Mg5Zn3S8 in #6 was studied in PET-OMAD-S (machine-learned potential), where its volume equals 21.3 Å³ per atom.
Li2AgAsSeS3 in #8 ((100)-plane biaxial strain: +2.4%) was studied in HSE, where its lattice constant a equals 8.117 Å, its lattice constant b equals 8.276 Å, its lattice constant c equals 6.796 Å, its density equals 3.445 g/cm³, its mean distance to the nearest neighbour equals 2.313 Å and its shortest distance from Ag to its first shell of neighbours equals 2.585 Å.
Ir2Co3PtAl2 in #47 ((001)-plane biaxial strain: -1%) was studied in HISS, where its calculated band gap equals 0.00 eV.
ZrPt4Se8Te2 in #156 (fixed VPt4Se8Te2 cell) was studied in r²SCAN+D3(BJ), where its elastic constant C33 equals 41.00 GPa, its elastic constant C44 equals 29.17 GPa and its Poisson's ratio (Hill average) equals 0.251.
Within r²SCAN+rVV10, MgAl2Se4 in #166 (remark: doubtful: it includes the strain energy of another functional's geometry) is found to have an energy of formation of -1.13 eV per atom.
NbMnCoPt in Pmmm was studied in GGA-PBEsol, where its calculated band gap equals 0.00 eV.
Within GGA-PBEsol, RbHgTlCl6 in #149 is found to have a mean electron mass of 0.75 electron masses.
GaAlAs2 in #115 (+5.4% shear, axes [100] and [001]) was studied in GGA-PBEsol, where its lowest optical phonon at the zone centre (negative if imaginary) equals 68.68 cm⁻¹.